Computed values

[r2SCAN+rVV10] NiTe (R-3m): Bader partial charge averaged over Ni sites = 0.03 e, Bader partial charge averaged over Te sites = -0.03 e
[r²SCAN] Ba3Ir4Ge16 (I4/mmm, tetragonal): interband contribution to ε_2 at 3 eV = 15, interband contribution to ε_2 at 5 eV = 10
[r²SCAN] Bi2(SeO3)2(SeO4) (C2/c, monoclinic): C46 = -8.8 GPa
[r2SCAN shifted to the HSE06 gap] Ca3Cd2O5 (C2/m, monoclinic): direct-transition absorption onset at α = 1 × 10⁴ cm⁻¹ = 3.82 eV, calculated blueshift of the absorption onset from the bandgap = 0.72 eV, direct-transition absorption onset at α = 10 × 10⁴ cm⁻¹ = 4.33 eV, direct-transition absorption coefficient α(589 nm) = 0.00 per μm, limiting efficiency of a 0.5-micrometre-thick solar cell based on the direct absorption spectrum = 0.2 %
[r²SCAN] NbMoB2 (Pmc2_1, orthorhombic): bulk modulus = 297 GPa
[r2SCAN+rVV10] VTeSe4 (C2/m, monoclinic): magnetic moment at the V site = 1.52 μ_B
[r²SCAN] Y3PtIn3Sn2 (P-62m, hexagonal): Re(ε) at 633 nm = 8.7, imaginary relative permittivity (2nk) at 633 nm = 24
[r2SCAN+rVV10] KNb2Cl11 (P-1): Nb–Cl nearest-neighbor distance = 2.26 Å, K–Cl nearest-neighbor distance = 3.16 Å